## Fe3 Ni3 Pt2 (Pmmm, No. 47), neutral Fe on the Pt site, 32 atoms/cell
BEEF-vdW results
near-Fermi-level density of states (DOS, window half-width ≈ 0.4 eV): 0.836 states/eV per atom
electron spin polarization in an energy window around EF: -52.98 %
net spin magnetization integrated over the cell: 47.24 μ_B
highest spin moment of any atom: 2.971 μ_B

## Ag8In2Sn (C2/m), (001) surface, 12.7 Å film
r2SCAN results
WF: 4.23 eV

## Sr2MgPd4Sb3 (P-4m2), Bi substituting for Sb (5-fold site), 6.67% Bi
HSE06 results
near-Fermi-level density of states (DOS, window half-width ≈ 0.4 eV): 0.332 states/eV per atom

## Ga1 Ni1 V1 (1 1 0) surface (I4mm, No. 107), d_slab = 7.5 Å
LDA results
remark: doubtful: it includes the strain energy of another functional's geometry
surface energy per unit area: 2.32 J/m^2

## ramsdellite-type TiO2, Pt at the Ti position, 1 out of 8
HSE06 results
lattice parameter a: 9.486 Å
cell parameter along the b axis: 2.967 Å
c-axis lattice parameter: 4.857 Å
average bond length at the dopant site (6 nearest neighbors): 1.999 Å
lattice volume change on a per-atom basis: 0.335 %

## LaCuIn (P31m), Mg substituting for In, 1 in 9
r2SCAN results
lattice parameter a: 7.582 Å
c-axis lattice parameter: 4.255 Å
average bond length at the dopant site (12 nearest neighbors): 3.201 Å
lattice volume change on a per-atom basis: 0.090 %

## C1 Si2 (1 1 0) surface (I41/amd, No. 141), d_slab = 5.7 Å
HSE06 results
remark: doubtful: it includes the strain energy of another functional's geometry
surface energy per unit area: 2.35 J/m^2

## Hf5 N6 Sc1 (C2/m, No. 12), neutral missing N atom (site 1 of 2), 36 atoms/cell
r2SCAN results
mean radial displacement of the defect's first coordination shell (positive outward): 0.030 Å
largest displacement of a host atom: 0.043 Å

## CaB4 (Pnma)
MACE-MPA-0 (machine-learned potential) results
heat of formation: -0.24 eV per atom

## Hf4 O11 Sr4 (Pmm2, No. 25)
PBEsol results
volume per atom: 14.2 Å^3/atom

## Au1 Ba2 P1 (R-3m, No. 166)
PBEsol results
elastic modulus C33: 34.44 GPa
elastic modulus C44: 22.16 GPa
VRH Poisson's ratio: 0.286
vL (polycrystal): 2.870 km/s
polycrystalline transverse sound velocity: 1.570 km/s
θD from the mean sound velocity: 159.7 K

## Cu2 Ge1 O4 (C2/c, No. 15), Cr at the Ge position, 1 out of 4
HSE03 results
calculated E_LUMO − E_HOMO: 2.381 eV
net spin magnetization integrated over the cell: 2 μ_B
highest spin moment of any atom: 1.646 μ_B

## ScZn2BiO6 (R3), In substituting for Zn (site 2 of 2), 1 in 8
r2SCAN results
lattice parameter a: 5.363 Å
c-axis lattice parameter: 14.35 Å
average bond length at the dopant site (3 nearest neighbors): 2.101 Å
lattice volume change on a per-atom basis: 2.166 %

## orthorhombic LaLuO3
OFR2 results
E_onset (α = 10 μm⁻¹): 4.574 eV
optical reflectivity at a wavelength of 589 nm: 14.91 %
n(589 nm): 2.258
extinction coefficient at 589 nm: 0.000
n(193 nm): 2.825
extinction coefficient at 193 nm: 0.996

## Ac1 Bi2 K1 Li2 (11-20) surface (P-3m1, No. 164), d_slab = 4.9 Å
r2SCAN+SOC results
remark: doubtful: it includes the strain energy of another functional's geometry
surface energy per unit area: 0.50 J/m^2

## Ag2CrO2 (P-3m1), neutral Cr vacancy, 35-atom cell
HISS results
net spin magnetization integrated over the cell: 13.78 μ_B
highest spin moment of any atom: 2.210 μ_B

## Au1 Cu1 In1 Sn3 (P3m1, No. 156), neutral missing Cu atom (next to 2 In and 6 Sn), 36-atom cell, chemical potentials of the pure elements
r2SCAN+SOC results
remark: doubtful: it includes the strain energy of another functional's geometry
ΔEf: 0.16 eV

## K2CuVS4 (Fddd), P substituting for S, 1 in 16
HSE06 results
lattice parameter a: 5.435 Å
cell parameter along the b axis: 13.10 Å
c-axis lattice parameter: 23.01 Å
average bond length at the dopant site (2 nearest neighbors): 2.237 Å
lattice volume change on a per-atom basis: 0.635 %

## BaPtBi (P-6m2), La substituting for Ba, 1 in 8
HSE06 results
remark: doubtful
substitution energy: -0.55 eV

## In1 Po1 Rb1 (Cmcm, No. 63)
HSE06 results
remark: doubtful: it includes the strain energy of another functional's geometry
heat of formation: -0.66 eV per atom

## As2 Au1 Ti6 (10-10) surface (P-62m, No. 189), d_slab = 12.1 Å
PBEsol results
surface energy per unit area: 2.08 J/m^2

## RuRh2NiAl4 (Amm2), neutral Al vacancy (site 1 of 2), 32-atom cell, from the pure elements
MACE-MPA-0 (machine-learned potential) results
ΔEf: 3.05 eV

## Ag2 Sn1 Te3 (1 0 0) surface (Cmc21, No. 36), d_slab = 20.2 Å
HISS results
calculated Eg (direct): 1.234 eV

## Bi2 Fe1 Zr6 (P31m, No. 157), neutral Zr on the Bi site, 27-atom cell, chemical potentials of the pure elements
LDA results
remark: doubtful: it includes the strain energy of another functional's geometry
ΔEf: 2.00 eV

## Co2 Ni1 Te4 (I41/amd, No. 141), neutral missing Ni atom, 28-atom cell, chemical potentials of the pure elements
LDA results
remark: doubtful: it includes the strain energy of another functional's geometry
ΔEf: 0.31 eV

## SnCl2 (C2/m), sheet, 2 layers
TASK results
calculated electronic band gap: 3.78 eV
expt.: bulk SnCl2 (Pnma): band gap 3.9 eV

## Ag2HgGeSe2Te2 (C2)
r2SCAN0 results
calculated largest eigenvalue gap in the neighborhood of the Fermi level: 1.328 eV
calculated E_LUMO − E_HOMO: 1.328 eV

## Ni1 Ti3 (P63/mmc, No. 194)
r2SCAN results
near-Fermi-level density of states (DOS, window half-width ≈ 0.4 eV): 1.284 states/eV per atom

## KBaSb (F-43m), (110) surface, 8.6 Å film
LAK results
remark: doubtful: it includes the strain energy of another functional's geometry
surface energy per unit area: 0.39 J/m^2

## Ag1 Pt2 Sc4 Zn1 (R-3m, No. 166), neutral Sc on the Pt site, 32-atom cell, chemical potentials of the pure elements
PET-OMAD-S (machine-learned potential) results
ΔEf: 3.21 eV

## Mg3 O6 Sn2 Zn1 (Pm, No. 6), Pb at the Sn position (site 1 of 2), 1 out of 4
r2SCAN results
remark: doubtful: it includes the strain energy of another functional's geometry
substitution energy: -0.07 eV

## B3 Ir3 Ni1 (R-3, No. 148)
PET-OMat-S (machine-learned potential) results
arithmetic mean of the Voigt and Reuss shear moduli: 77.33 GPa
isotropic Young's modulus in the Voigt–Reuss–Hill (VRH) scheme: 209.9 GPa
elastic modulus C11: 372.3 GPa
elastic modulus C12: 221.8 GPa
elastic modulus C13: 184.4 GPa
elastic modulus C33: 307.8 GPa